Simulation summary

Task: estimate the a dielectric-dependent hybrid + SOC result for the KTa0.25Sb0.75O3–YScO3 heterointerface, strained to KTa0.25Sb0.75O3 (001).
Answer: hole barrier from the first layer into the second -0.613 eV, computed first layer's gap 3.13 eV and computed second layer's gap 6.61 eV

Task: estimate the r2SCAN+rVV10 with HSE06 band edges result for the CoSi2(111)/cubic ZrO2(111) interface, coincidence cell 2 (remark: this method failed a lab check: a barrier's change between two metals on one substrate).
Answer: electron barrier 1.05 eV and hole barrier 3.95 eV

Q: What does HSE06 with r2SCAN's spin-orbit shift give for monolayer WSeTe stacked on monolayer PtS2?
A: The computed lower sheet's gap is 2.62 eV and the computed upper sheet's gap is 1.49 eV.

Task: estimate the r2SCAN+rVV10 result for zinc-blende BN(110)/SiO2(001) [I-42d], coincidence cell 3.
Answer: shortest distance across 1.43 Å and interface dipole -1.06 eV

Task: estimate the r2SCAN+rVV10 result for Ti2AlN(0001)/Li3Sb(110), coincidence cell 4.
Answer: shortest distance across 2.71 Å and interface dipole 1.52 eV

Task: estimate the r2SCAN+rVV10 with HSE06 band edges result for the RuO2(100)/BiI3(01-12) interface (remark: this method failed a lab check: a barrier's change between two metals on one substrate).
Answer: electron barrier 0.855 eV and hole barrier 1.15 eV

Task: estimate the r2SCAN+rVV10 result for MgI2(01-11)/BaH2(100).
Answer: work of separation 0.846 J/m², shortest distance across 1.85 Å and interface dipole 0.496 eV

Task: estimate the DFT-r2SCAN result for a Ni3Fe/a-HfSiO4 stack (remark: a learned potential made the glass; this method failed a lab check: effective work function on HfO₂).
Answer: effective work function 4.51 eV

Task: estimate the r2SCAN+rVV10 with HSE06 band edges result for a Ta2O5(100)/Te2O5(001) junction.
Answer: valence offset (film less substrate) -0.0874 eV and conduction offset (film less substrate) 1.26 eV

Q: What does r2SCAN+rVV10 with HSE06 band edges give for a rhombohedral GeTe(11-20)/RbErS2(10-14) junction (remark: 4f levels left out)?
A: The valence offset (film less substrate) is 1.71 eV and the conduction offset (film less substrate) is -0.750 eV.

Task: estimate the HSE06 + SOC result for the Ge–Zn0.4375Cd0.1875Mg0.375S heterointerface, strained to Ge (110).
Answer: hole barrier from the first layer into the second 2.53 eV, computed first layer's gap 0.716 eV and computed second layer's gap 3.22 eV

Q: What does r2SCAN+rVV10 give for LaMg2(110)/Ta2N(10-10), coincidence cell 3?
A: The work of separation is 2.95 J/m², the shortest distance across is 2.13 Å and the contact potential is -0.710 eV.